Relaxed structures from a DFT study of interstitial H in amorphous In-Hf oxide (In:Hf = 5:1)

They can include metastable forms and reference structures, such as a clean host or a free molecule. Learned potentials proposed many of the starting structures, and made any amorphous part.

A periodic cell (HHf10In50O95, charge -1), relaxed in HSE06:
156
Lattice="12.6403 0 0 0 12.6403 0 0 0 12.6403" pbc="T T T"
O 11.924 9.662 0.026
In 3.559 6.901 0.132
In 1.364 9.576 0.092
O 0.093 4.326 0.151
O 3.117 4.752 0.193
O 1.708 11.795 0.19
O 5.506 5.953 0.283
O 8.049 6.05 0.296
O 5.758 2.06 0.495
O 9.218 8.902 0.544
In 12.553 0.199 0.574
In 0.126 6.444 0.836
Hf 7.402 9.708 0.881
H 6.473 2.446 1.018
In 9.653 6.985 1.223
In 10.504 10.481 1.247
O 7.761 0.707 1.318
In 4.051 10.982 1.465
In 9.168 2.356 1.638
O 6.233 11.245 1.708
O 12.051 1.714 1.848
O 10.483 4.087 1.93
Hf 6.792 5.656 1.927
O 6.84 8.027 1.901
O 2.067 2.876 2.095
O 7.594 3.714 2.208
O 1.421 9.479 2.163
In 12.612 3.645 2.303
O 5.095 4.347 2.283
O 3.599 6.977 2.273
O 11.43 7.404 2.278
O 8.738 10.785 2.305
O 11.861 11.691 2.346
In 3.04 4.841 2.501
O 0.988 5.454 2.454
O 8.732 6.137 2.994
O 3.099 12.12 2.973
O 4.157 9.658 3.123
Hf 7.532 12.199 3.087
O 9.464 1.026 3.245
In 5.48 8.194 3.448
In 0.975 11.049 3.41
In 2.495 1.452 3.525
In 2.451 8.262 3.47
In 6.105 3.118 3.611
In 11.587 0.906 3.678
In 9.9 4.483 3.901
O 6.288 6.321 3.863
O 7.023 1.336 4.216
O 0.904 0.287 4.321
O 11.686 3.144 4.277
Hf 11.553 7.798 4.276
O 4.329 2.136 4.417
O 9.723 8.751 4.525
O 12.107 9.903 4.545
O 5.92 11.606 4.479
O 0.893 7.381 4.557
O 2.953 4.866 4.656
In 8.245 7.287 4.688
In 3.914 11.049 4.812
O 2.153 9.933 4.905
O 10.668 6.081 4.983
In 10.281 10.815 5.04
O 8.404 11.636 4.982
O 8.661 3.375 5.139
O 6.739 8.672 5.099
O 3.88 7.562 5.223
In 8.963 1.263 5.364
O 1.807 2.536 5.36
O 5.671 4.181 5.416
O 10.843 0.275 5.504
In 5.635 0.742 5.722
In 5.407 6.216 5.826
Hf 3.699 3.475 5.944
In 2.041 6.245 5.918
In 12.524 3.2 6.174
In 7.01 10.422 6.211
O 3.756 12.637 6.213
O 7.54 6.082 6.447
In 0.628 9.612 6.371
O 11.635 8.022 6.452
In 1.848 0.804 6.693
In 7.419 3.922 6.694
O 4.808 10.265 6.743
O 6.139 2.282 7.016
O 0.622 5.058 6.995
O 10.771 4.039 7.137
In 11.251 6.061 7.084
O 10.687 10.769 7.065
O 1.434 11.475 7.135
O 3.845 5.224 7.194
O 1.854 7.892 7.218
In 3.84 8.574 7.174
O 6.592 12.185 7.342
O 8.953 1.155 7.463
O 3.114 2.419 7.508
O 0.122 1.723 7.648
O 5.371 7.27 7.767
O 8.127 9.306 7.771
In 10.372 8.961 7.912
In 10.515 12.528 8.099
O 9.687 6.897 8.228
In 7.529 7.279 8.289
O 0.166 9.459 8.379
In 4.813 11.674 8.405
In 7.083 1.271 8.626
O 7.917 3.38 8.706
In 10.01 3.366 8.898
In 0.792 4.89 9.18
Hf 4.367 5.954 9.188
O 3.235 8.806 9.202
In 1.431 11.188 9.154
O 12.287 6.668 9.309
Hf 1.271 8.059 9.326
O 5.089 0.867 9.377
In 3.591 2.349 9.478
O 2.359 6.228 9.475
O 1.996 0.653 9.584
O 10.621 1.476 9.605
O 5.935 10.265 9.635
O 12.232 12.146 9.631
O 6.529 5.908 9.653
Hf 0.149 1.671 9.767
O 9.488 11.532 9.769
O 1.666 3.228 9.989
O 11.856 3.659 9.971
O 4.474 4.184 10.027
O 10.493 8.971 9.982
O 3.432 11.166 10.022
In 7.991 10.085 10.051
In 10.207 6.934 10.349
O 8.122 7.96 10.304
O 9.463 4.855 10.443
O 1.027 9.657 10.646
In 7.389 4.146 10.677
O 7.497 0.976 10.771
O 4.505 7.32 10.842
Hf 4.475 9.449 10.785
In 11.474 10.539 10.81
In 9.507 0.565 11.175
In 2.982 0.091 11.445
In 6.701 7.043 11.557
O 3.474 2.113 11.689
O 0.46 1.577 11.774
In 10.852 4.123 11.93
O 6.16 9.027 12.048
O 7.759 11.159 12.001
In 1.774 3.219 12.245
In 4.942 3.812 12.221
O 9.74 2.397 12.29
O 10.954 6.323 12.272
O 10.784 12.044 12.334
Hf 6.58 0.169 12.424
O 1.556 7.428 12.403
O 4.714 12.051 12.39
O 3.531 9.476 12.63

A periodic cell (HHf10In50O95, charge -1), relaxed in r2SCAN:
156
Lattice="12.6403 0 0 0 12.6403 0 0 0 12.6403" pbc="T T T"
In 4.745 3.875 0.002
O 3.633 9.416 0.033
O 4.768 12.218 0.025
O 0.004 4.3 0.139
O 11.98 9.541 0.098
In 1.42 9.553 0.138
In 3.493 6.919 0.15
O 1.844 11.742 0.247
O 2.894 4.83 0.323
O 5.464 5.966 0.322
O 8.024 5.989 0.289
O 9.225 9.034 0.34
In 12.629 0.096 0.57
Hf 7.44 9.923 0.681
In 0.067 6.449 0.795
In 9.555 7.127 1.161
In 10.566 10.418 1.294
O 7.123 0.844 1.352
In 8.77 2.326 1.56
In 3.979 10.977 1.578
O 12.093 1.675 1.741
O 7.017 8.096 1.679
O 10.368 3.986 1.792
Hf 6.763 5.744 1.956
O 6.177 10.824 2.034
O 8.727 10.953 2.13
O 2.026 2.903 2.239
O 4.979 4.227 2.184
O 3.409 6.897 2.249
O 11.37 7.501 2.219
O 1.605 9.545 2.21
In 12.544 3.608 2.267
O 11.895 11.64 2.349
O 7.581 3.867 2.412
O 0.776 5.473 2.51
In 2.871 4.872 2.611
O 8.702 6.218 2.941
O 9.331 0.981 3.083
Hf 7.41 12.187 3.053
O 3.133 12.124 3.17
In 5.949 8.706 3.312
O 4.168 9.606 3.279
In 11.502 0.89 3.529
In 1.007 11.058 3.49
In 6.012 3.049 3.555
In 2.559 8.241 3.575
In 2.43 1.47 3.676
O 6.161 6.588 3.723
In 9.827 4.479 3.751
O 6.991 1.315 4.225
O 11.654 3.125 4.223
Hf 11.598 7.797 4.221
O 0.799 0.331 4.271
O 9.769 8.817 4.361
O 4.322 2.09 4.511
O 12.138 9.868 4.549
O 0.901 7.357 4.575
O 5.876 11.591 4.587
In 8.403 7.29 4.729
O 2.943 4.796 4.763
O 10.537 6.114 4.922
O 8.363 11.613 4.939
O 2.136 9.914 5.014
In 10.282 10.811 5.003
In 3.883 11.018 4.992
O 8.722 3.339 5.069
O 6.897 8.721 5.156
In 8.964 1.232 5.273
O 5.682 4.288 5.294
O 10.824 0.238 5.363
O 3.745 7.512 5.396
O 1.901 2.449 5.605
In 5.607 0.735 5.739
In 5.42 6.337 5.709
In 2.023 6.226 5.99
In 12.54 3.105 6.131
Hf 3.812 3.467 6.098
In 7.031 10.466 6.313
O 7.537 6.136 6.358
O 11.578 7.979 6.421
In 0.577 9.592 6.438
In 7.442 3.987 6.523
O 3.827 12.586 6.554
O 4.859 10.207 6.818
O 6.077 2.372 6.927
O 0.628 4.999 7.012
In 11.245 5.996 7.023
O 10.718 10.731 7.037
In 1.972 0.839 7.104
O 10.82 3.972 7.093
O 1.421 11.442 7.204
O 3.938 5.154 7.319
O 1.777 7.87 7.318
In 3.81 8.552 7.282
O 9.031 1.075 7.369
O 6.559 12.266 7.448
O 0.089 1.7 7.712
O 3.337 2.426 7.737
O 5.406 7.252 7.835
O 8.157 9.285 7.805
In 10.417 8.921 7.965
In 10.56 12.467 8.131
O 9.674 6.791 8.217
In 7.525 7.191 8.281
O 8.112 3.482 8.42
In 7.215 1.395 8.458
O 0.053 9.384 8.453
In 4.782 11.746 8.507
In 10.111 3.317 8.905
In 0.793 4.804 9.201
In 1.424 11.119 9.223
Hf 4.352 5.929 9.266
O 12.256 6.58 9.345
O 3.184 8.749 9.28
H 5.963 2.828 9.406
Hf 1.206 7.982 9.409
O 2.031 0.603 9.507
O 2.339 6.183 9.5
O 10.634 1.398 9.631
O 5.9 10.247 9.563
In 3.838 2.467 9.72
O 6.536 5.736 9.718
O 12.233 12.087 9.686
Hf 0.154 1.603 9.814
O 9.507 11.386 9.777
O 1.741 3.162 10.037
O 11.883 3.59 10.041
O 10.471 8.841 10.036
In 7.944 10.003 9.971
O 5.005 0.659 10.075
O 3.413 11.092 10.116
In 10.164 6.785 10.336
O 8.102 7.852 10.252
In 7.248 3.844 10.394
O 7.699 1.175 10.459
O 4.386 4.37 10.465
O 9.331 4.639 10.544
O 1.006 9.632 10.694
Hf 4.492 9.413 10.783
O 4.554 7.318 10.87
In 11.476 10.406 10.853
In 9.492 0.405 11.191
In 3.096 0.099 11.455
In 6.71 6.993 11.567
O 0.574 1.461 11.778
O 6.318 9.112 11.848
Hf 6.393 0.629 12.035
O 3.5 2.141 11.963
O 7.612 11.568 11.964
O 6.449 2.819 12.114
In 10.669 4.042 12.12
In 1.701 3.227 12.242
O 9.634 2.213 12.341
O 10.861 6.292 12.284
O 1.496 7.423 12.295
O 10.847 11.934 12.329

A periodic cell (HHf10In50O95, charge -1), relaxed in HSE06:
156
Lattice="12.6403 0 0 0 12.6403 0 0 0 12.6403" pbc="T T T"
In 4.738 3.858 0.005
O 3.622 9.471 0.026
O 4.747 12.253 0.048
O 12.635 4.301 0.147
In 1.415 9.566 0.123
O 11.979 9.593 0.088
In 3.489 6.885 0.17
O 1.79 11.761 0.168
O 2.891 4.808 0.321
O 5.47 5.942 0.328
O 8.023 6.021 0.309
O 9.223 9.032 0.379
In 12.619 0.12 0.544
Hf 7.426 9.914 0.698
In 0.061 6.432 0.824
In 9.563 7.13 1.177
O 7.132 0.853 1.34
In 10.548 10.462 1.265
In 8.766 2.335 1.57
In 4.001 10.979 1.589
O 12.092 1.67 1.743
O 6.991 8.101 1.706
O 10.369 3.977 1.816
Hf 6.769 5.743 1.963
O 6.175 10.84 2.035
O 8.719 10.964 2.119
O 4.961 4.205 2.187
O 11.371 7.48 2.234
O 1.638 9.583 2.193
O 2.026 2.9 2.294
In 12.557 3.586 2.272
O 3.404 6.882 2.262
O 11.895 11.642 2.323
O 7.558 3.86 2.404
O 0.777 5.444 2.514
In 2.866 4.857 2.62
O 8.707 6.211 2.957
O 9.325 0.989 3.076
Hf 7.41 12.197 3.051
O 3.15 12.126 3.164
In 5.937 8.676 3.343
O 4.182 9.602 3.285
In 11.503 0.876 3.513
In 0.996 11.06 3.474
In 6 3.047 3.559
In 2.563 8.261 3.552
In 2.442 1.458 3.691
O 6.171 6.572 3.748
In 9.861 4.478 3.77
O 0.802 0.326 4.232
O 6.988 1.321 4.223
O 11.673 3.119 4.233
Hf 11.591 7.8 4.238
O 9.77 8.802 4.39
O 4.327 2.086 4.531
O 0.913 7.381 4.551
O 12.134 9.878 4.56
O 5.871 11.604 4.598
In 8.394 7.281 4.734
O 2.944 4.801 4.774
O 10.552 6.107 4.934
O 8.355 11.603 4.931
O 2.141 9.934 4.992
In 10.268 10.802 5.016
In 3.887 11.029 4.989
O 8.752 3.335 5.077
O 6.92 8.73 5.15
O 10.811 0.214 5.318
In 8.97 1.224 5.258
O 5.686 4.265 5.31
O 3.767 7.505 5.397
O 1.91 2.436 5.618
In 5.415 6.303 5.727
In 5.615 0.734 5.75
In 2.02 6.249 5.956
In 12.556 3.115 6.131
Hf 3.801 3.469 6.099
In 7.024 10.469 6.309
O 7.534 6.127 6.369
O 11.588 7.976 6.426
In 0.603 9.617 6.418
In 7.463 3.975 6.52
O 3.838 12.582 6.56
O 4.859 10.204 6.809
O 6.146 2.345 6.923
O 0.647 5.013 6.984
In 11.252 6.007 7.037
O 10.665 10.731 7.05
In 1.993 0.845 7.126
O 10.857 3.991 7.123
O 1.429 11.461 7.21
O 9.033 1.036 7.346
O 3.962 5.147 7.328
O 1.801 7.885 7.286
In 3.84 8.543 7.274
O 6.556 12.252 7.464
O 0.123 1.731 7.708
O 3.373 2.412 7.742
O 5.416 7.243 7.847
O 8.143 9.286 7.814
In 10.417 8.916 7.959
O 9.672 6.801 8.223
In 10.513 12.435 8.169
In 7.529 7.201 8.291
In 7.251 1.381 8.449
O 8.135 3.478 8.421
O 0.075 9.402 8.411
In 4.786 11.741 8.511
In 10.123 3.347 8.921
In 0.791 4.802 9.161
In 1.405 11.121 9.222
Hf 4.347 5.937 9.275
O 12.26 6.574 9.299
Hf 1.211 7.983 9.35
O 3.206 8.711 9.266
H 5.988 2.81 9.386
O 2.005 0.594 9.527
O 2.328 6.176 9.49
O 10.622 1.407 9.614
O 5.885 10.243 9.578
In 3.843 2.47 9.725
O 6.54 5.753 9.744
O 12.209 12.077 9.676
Hf 0.146 1.608 9.799
O 9.489 11.374 9.808
O 1.739 3.172 10.003
O 11.891 3.602 10.031
O 10.52 8.828 10.017
In 7.915 10.011 9.969
O 4.973 0.654 10.084
O 3.402 11.079 10.085
In 10.166 6.795 10.34
O 8.107 7.869 10.261
In 7.231 3.851 10.373
O 7.691 1.132 10.452
O 4.395 4.364 10.45
O 9.332 4.646 10.553
O 1.007 9.596 10.667
Hf 4.475 9.4 10.787
O 4.53 7.305 10.908
In 11.469 10.409 10.851
In 9.495 0.434 11.189
In 3.107 0.091 11.439
In 6.709 6.997 11.579
O 0.512 1.517 11.769
O 3.463 2.15 11.945
O 6.299 9.091 11.863
Hf 6.39 0.619 12.038
O 7.578 11.541 11.969
O 6.43 2.816 12.081
In 10.664 4.051 12.134
In 1.68 3.253 12.181
O 9.619 2.236 12.348
O 10.859 6.296 12.288
O 10.835 11.961 12.313
O 1.502 7.429 12.393

A periodic cell (HHf10In50O95, charge -1), relaxed in r2SCAN:
156
Lattice="12.6403 0 0 0 12.6403 0 0 0 12.6403" pbc="T T T"
O 11.969 9.468 0.027
O 0.056 4.335 0.083
In 3.579 6.941 0.112
O 3.561 9.388 0.058
O 3.148 4.764 0.166
In 1.417 9.55 0.181
O 8.038 6.006 0.294
O 1.718 11.766 0.285
O 5.508 6.065 0.36
O 9.23 8.87 0.434
In 12.516 0.196 0.579
In 0.083 6.503 0.756
Hf 7.455 9.72 0.847
O 5.497 1.764 0.881
In 9.608 6.978 1.232
In 10.559 10.386 1.214
O 7.917 0.623 1.31
In 4.072 10.966 1.493
In 9.157 2.35 1.649
O 6.267 11.28 1.68
O 11.931 1.745 1.794
O 10.466 4.162 1.838
O 6.921 8.083 1.933
Hf 6.8 5.585 1.95
O 2.026 2.887 2.067
O 5.017 4.308 2.139
O 7.587 3.709 2.154
In 12.578 3.68 2.238
O 1.365 9.407 2.239
O 3.585 6.994 2.288
O 11.387 7.459 2.276
O 8.817 10.714 2.312
O 11.872 11.674 2.313
O 0.941 5.515 2.383
In 2.986 4.892 2.47
In 5.865 2.567 2.797
O 8.692 6.147 2.995
O 3.123 12.119 3.023
O 4.151 9.637 3.146
Hf 7.616 12.151 3.093
O 9.455 1.033 3.302
In 5.459 8.119 3.387
In 0.985 11.044 3.432
In 2.446 1.473 3.535
In 2.442 8.228 3.558
In 11.568 0.938 3.667
In 9.902 4.521 3.837
O 6.918 1.264 3.926
O 6.198 6.211 3.854
O 11.696 3.192 4.239
O 0.879 0.301 4.296
Hf 11.541 7.85 4.265
O 4.294 2.179 4.38
O 5.946 11.535 4.492
O 2.875 4.9 4.603
O 0.841 7.348 4.606
O 9.709 8.804 4.586
O 12.109 9.915 4.551
In 8.278 7.277 4.716
In 3.927 11.003 4.847
O 10.585 6.154 4.968
O 2.133 9.923 4.969
In 10.3 10.871 5.048
O 8.412 11.687 5.028
O 8.742 3.43 5.083
O 6.687 8.572 5.096
O 3.828 7.526 5.258
In 8.926 1.344 5.407
O 1.727 2.537 5.433
O 10.868 0.297 5.505
In 5.647 0.772 5.583
In 5.422 6.197 5.836
Hf 3.639 3.575 5.917
O 5.587 4.113 5.917
In 1.973 6.246 6.006
In 12.415 3.184 6.212
In 7.01 10.356 6.16
O 3.842 12.61 6.317
O 7.596 6.082 6.452
O 11.623 8.043 6.486
In 0.559 9.629 6.452
O 7.064 1.845 6.574
In 7.523 3.904 6.683
O 4.814 10.184 6.714
In 1.892 0.841 6.758
In 11.163 6.065 7.048
O 0.509 5.075 7.066
O 10.815 10.796 7.071
O 1.399 11.508 7.121
O 10.67 4.061 7.157
O 3.561 5.302 7.229
In 3.797 8.533 7.199
O 1.78 7.933 7.311
O 6.627 12.072 7.342
O 9.451 1.443 7.508
O 3.299 2.37 7.463
O 0.051 1.67 7.7
O 8.13 9.269 7.721
O 5.353 7.212 7.766
In 10.328 9.003 7.897
In 10.794 12.617 8.055
O 9.704 6.939 8.287
In 7.511 7.252 8.305
In 4.835 11.644 8.313
In 7.577 0.953 8.497
O 0.117 9.494 8.526
O 7.803 3.217 8.754
In 9.954 3.254 8.919
In 1.507 11.23 9.14
O 5.233 1.013 9.199
Hf 4.324 5.963 9.2
O 3.244 8.891 9.234
In 0.695 4.992 9.266
Hf 1.296 8.1 9.447
O 8.945 12.006 9.39
O 2.018 0.722 9.531
In 3.533 2.432 9.478
O 12.256 6.817 9.532
O 2.327 6.265 9.572
O 5.955 10.273 9.618
O 12.27 12.139 9.643
O 6.522 5.868 9.672
Hf 0.12 1.723 9.838
O 10.672 1.455 9.852
O 4.512 4.188 9.927
O 1.627 3.29 9.996
O 11.814 3.686 9.967
O 10.222 9.294 9.991
In 8.039 10.146 10.029
O 3.498 11.284 9.97
H 5.7 0.954 10.059
O 8.099 7.946 10.303
O 9.348 4.801 10.443
In 10.123 7.013 10.392
In 7.242 4.048 10.653
O 1.149 9.775 10.725
O 4.543 7.378 10.813
Hf 4.516 9.538 10.821
In 11.683 10.449 10.823
O 7.239 1.075 10.934
In 9.338 0.466 11.258
In 2.912 0.113 11.5
O 3.531 2.113 11.64
In 6.69 7.035 11.568
O 0.632 1.508 11.802
In 10.741 4.13 11.943
O 6.197 9.08 12.042
O 7.886 11.227 11.978
In 1.803 3.27 12.242
O 10.826 11.927 12.24
O 9.683 2.346 12.293
O 10.897 6.348 12.253
O 1.558 7.431 12.298
O 4.688 11.871 12.287
In 5.027 3.672 12.456
Hf 6.489 0.219 12.614

A periodic cell (HHf10In50O95, charge -1), relaxed in HSE06:
156
Lattice="12.6403 0 0 0 12.6403 0 0 0 12.6403" pbc="T T T"
O 3.55 9.424 0.041
O 11.962 9.508 0.037
O 0.044 4.325 0.093
In 3.577 6.911 0.135
O 3.149 4.741 0.17
In 1.408 9.542 0.163
O 1.664 11.765 0.212
O 8.032 6.035 0.32
O 5.51 6.044 0.351
O 9.223 8.869 0.469
In 12.5 0.197 0.558
O 5.524 1.81 0.85
In 0.074 6.465 0.784
Hf 7.44 9.715 0.857
In 9.614 6.979 1.242
In 10.531 10.415 1.197
O 7.92 0.629 1.295
In 4.078 10.96 1.5
In 9.121 2.378 1.652
O 6.264 11.288 1.68
O 11.949 1.73 1.79
O 10.462 4.136 1.886
Hf 6.79 5.61 1.966
O 6.884 8.087 1.952
O 2.029 2.883 2.084
O 7.568 3.731 2.156
In 12.572 3.652 2.249
O 5.008 4.334 2.165
O 1.41 9.454 2.221
O 3.566 6.984 2.294
O 11.391 7.432 2.285
O 8.799 10.721 2.299
O 11.851 11.669 2.29
O 0.928 5.473 2.397
In 2.973 4.883 2.484
In 5.848 2.584 2.773
O 8.7 6.155 3.018
O 3.146 12.131 3.009
Hf 7.618 12.169 3.09
O 4.166 9.643 3.154
O 9.431 1.055 3.295
In 5.467 8.139 3.442
In 0.962 11.05 3.415
In 2.448 1.465 3.534
In 2.453 8.255 3.538
In 11.552 0.928 3.64
O 6.882 1.272 3.89
In 9.92 4.521 3.863
O 6.208 6.234 3.885
O 0.868 0.304 4.225
O 11.71 3.172 4.256
Hf 11.546 7.84 4.277
O 4.287 2.19 4.372
O 5.945 11.549 4.511
O 2.872 4.896 4.613
O 0.866 7.374 4.591
O 9.719 8.786 4.6
O 12.108 9.92 4.562
In 8.265 7.284 4.723
In 3.924 11.032 4.841
O 2.139 9.951 4.943
O 10.632 6.133 4.979
O 8.412 11.683 5.017
O 8.775 3.419 5.107
O 6.719 8.611 5.101
In 10.295 10.863 5.064
O 3.864 7.538 5.245
In 8.956 1.332 5.411
O 1.744 2.507 5.444
O 10.86 0.271 5.456
In 5.648 0.787 5.559
Hf 3.63 3.562 5.916
O 5.584 4.095 5.935
In 5.411 6.168 5.851
In 1.982 6.253 5.984
In 12.437 3.181 6.212
In 7.009 10.379 6.17
O 3.858 12.637 6.302
In 0.595 9.642 6.42
O 7.086 1.819 6.55
O 7.591 6.075 6.455
O 11.633 8.04 6.491
In 7.517 3.887 6.663
O 4.803 10.207 6.719
In 1.92 0.855 6.804
O 0.527 5.08 7.051
In 11.18 6.065 7.057
O 10.752 10.802 7.09
O 1.433 11.525 7.125
O 10.711 4.062 7.177
O 3.573 5.321 7.206
In 3.829 8.534 7.18
O 1.814 7.944 7.266
O 6.636 12.062 7.38
O 9.458 1.406 7.514
O 3.299 2.389 7.489
O 0.09 1.706 7.71
O 8.124 9.259 7.73
O 5.361 7.21 7.762
In 10.32 8.991 7.885
In 10.726 12.563 8.146
O 9.708 6.935 8.283
In 7.518 7.251 8.305
In 4.849 11.633 8.336
In 7.578 0.955 8.486
O 0.154 9.516 8.464
O 7.816 3.215 8.729
In 9.964 3.25 8.907
In 1.494 11.225 9.139
O 5.222 1.006 9.211
In 0.699 4.979 9.243
Hf 4.319 5.978 9.2
O 3.26 8.855 9.216
Hf 1.297 8.095 9.373
O 8.941 11.997 9.426
O 2.011 0.711 9.549
In 3.531 2.441 9.496
O 2.314 6.261 9.548
O 12.26 6.805 9.488
O 5.949 10.259 9.634
O 6.522 5.889 9.679
O 12.259 12.122 9.65
Hf 0.124 1.726 9.832
O 10.667 1.46 9.854
O 4.501 4.201 9.91
O 1.624 3.295 10.002
O 11.816 3.689 9.962
O 10.252 9.277 9.974
In 8.027 10.135 10.041
O 3.487 11.261 9.966
H 5.713 0.964 10.053
O 8.113 7.943 10.31
O 9.354 4.787 10.433
In 10.132 7.007 10.383
In 7.243 4.058 10.625
O 1.122 9.72 10.695
O 4.518 7.357 10.838
Hf 4.504 9.502 10.817
In 11.677 10.441 10.836
O 7.247 1.059 10.924
In 9.333 0.495 11.272
In 2.912 0.106 11.494
O 3.513 2.109 11.637
In 6.696 7.03 11.575
O 0.601 1.535 11.802
In 10.754 4.12 11.918
O 6.184 9.053 12.047
O 7.855 11.204 11.98
In 1.794 3.265 12.246
O 10.892 6.339 12.249
O 10.803 11.939 12.226
O 9.686 2.363 12.31
O 4.667 11.92 12.326
In 5.029 3.687 12.441
O 1.563 7.416 12.397
Hf 6.487 0.221 12.613

A periodic cell (Hf10In50O95), relaxed in r2SCAN:
155
Lattice="12.6403 0 0 0 12.6403 0 0 0 12.6403" pbc="T T T"
O 12.624 4.363 0.124
In 3.545 6.957 0.088
O 3.591 9.466 0.051
O 2.909 4.892 0.165
O 5.495 5.805 0.209
In 1.417 9.595 0.211
O 8.007 5.974 0.295
O 9.21 8.884 0.341
O 1.602 11.786 0.273
In 12.413 0.238 0.585
O 5.629 2.115 0.718
In 0.043 6.553 0.719
Hf 7.436 9.771 0.758
In 9.548 7.014 1.221
In 10.592 10.32 1.229
O 7.721 0.626 1.303
In 4.091 10.982 1.557
In 9.012 2.32 1.699
O 6.891 8.054 1.795
O 6.223 11.064 1.814
O 10.463 4.021 1.858
Hf 6.764 5.59 1.945
O 12.557 1.637 2.077
O 2.151 3.03 2.11
O 7.519 3.737 2.164
O 4.928 4.384 2.212
O 3.593 7.028 2.248
O 8.798 10.732 2.201
In 12.602 3.707 2.273
O 11.335 7.508 2.253
O 1.337 9.388 2.265
O 11.839 11.665 2.344
O 0.863 5.597 2.402
In 2.912 4.99 2.58
In 5.775 2.617 2.811
O 8.678 6.135 2.972
O 3.039 12.116 3.026
Hf 7.528 12.071 3.073
O 4.108 9.617 3.204
O 9.479 1.009 3.265
In 5.55 8.229 3.343
In 2.321 1.492 3.492
In 0.97 11.047 3.46
In 2.445 8.223 3.592
In 11.578 0.937 3.733
O 6.833 1.218 3.81
In 9.934 4.522 3.822
O 6.191 6.29 3.828
O 11.704 3.217 4.263
Hf 11.56 7.862 4.255
O 4.233 2.172 4.37
O 0.904 0.249 4.503
O 9.713 8.81 4.545
O 5.896 11.492 4.506
O 0.846 7.341 4.649
O 12.104 9.906 4.591
O 2.854 4.945 4.71
In 8.313 7.271 4.714
In 3.877 10.97 4.915
O 8.731 3.377 4.968
O 10.543 6.177 4.961
O 2.098 9.893 4.999
O 8.383 11.648 4.975
O 6.704 8.57 5.105
In 10.285 10.858 5.056
In 8.883 1.29 5.383
O 1.715 2.576 5.432
O 3.796 7.509 5.374
O 10.818 0.285 5.524
In 5.585 0.746 5.517
O 5.548 4.167 5.826
In 5.431 6.244 5.82
Hf 3.611 3.538 5.959
In 1.976 6.263 6.097
In 12.431 3.202 6.232
In 6.983 10.346 6.183
O 3.797 12.608 6.288
O 7.017 1.831 6.446
O 7.603 6.1 6.439
In 7.493 3.899 6.505
O 11.601 8.023 6.488
In 0.561 9.598 6.512
In 1.83 0.776 6.645
O 4.785 10.185 6.779
In 11.131 6.046 7.038
O 10.641 4.043 7.114
O 0.485 5.101 7.119
O 10.778 10.802 7.089
O 1.452 11.435 7.191
In 3.814 8.518 7.302
O 6.625 12.061 7.295
O 3.583 5.174 7.405
O 1.777 7.917 7.403
O 9.369 1.42 7.508
O 3.278 2.333 7.506
O 0.06 1.644 7.669
O 8.147 9.233 7.732
O 5.342 7.134 7.876
In 10.356 8.998 7.915
In 10.728 12.618 8.074
In 7.558 7.207 8.326
O 9.763 6.902 8.395
In 4.846 11.722 8.361
In 7.41 1.006 8.46
O 7.763 3.271 8.502
O 0.044 9.421 8.594
In 9.935 3.198 8.86
In 1.555 11.248 9.202
O 5.331 0.941 9.267
In 0.722 4.994 9.298
Hf 4.372 5.832 9.255
O 3.225 8.891 9.295
O 8.835 12.088 9.425
In 3.665 2.286 9.525
Hf 1.293 8.088 9.542
O 2.033 0.701 9.65
O 2.401 6.23 9.645
O 5.932 10.223 9.557
O 12.272 12.146 9.615
O 6.575 5.776 9.704
O 12.3 6.819 9.698
O 10.689 1.453 9.821
Hf 0.146 1.722 9.801
O 11.823 3.694 9.942
O 1.707 3.285 9.962
O 10.177 9.388 10.002
In 7.993 10.178 9.961
O 3.542 11.279 10.094
O 4.846 4.017 10.277
O 8.114 7.928 10.299
In 7.16 3.833 10.375
In 10.209 7.233 10.481
O 9.195 4.361 10.567
O 1.162 9.815 10.745
O 4.571 7.319 10.817
Hf 4.524 9.499 10.792
In 11.714 10.472 10.822
O 7.42 1.676 11.012
In 9.389 0.506 11.248
In 2.898 0.102 11.59
In 6.72 6.992 11.562
O 3.403 2.141 11.747
O 0.457 1.576 11.801
O 7.706 11.416 11.895
In 10.711 4.014 11.97
O 6.227 9.059 11.958
In 1.667 3.286 12.202
O 10.814 6.304 12.246
O 10.803 11.862 12.239
O 1.536 7.491 12.251
Hf 6.477 0.478 12.427
O 10.019 2.077 12.546
O 4.693 12.139 12.509
In 4.657 3.776 12.613
O 11.963 9.386 12.639
